Computed values

- SSeSn (Cm), (001) plane strained biaxially by +2%: PET-OMat-S+D3(BJ) (machine-learned potential) volume per atom 25 A^3/atom
- MoS4Zr (P-6m2): PBE+D3(BJ) volume per atom 19 A^3/atom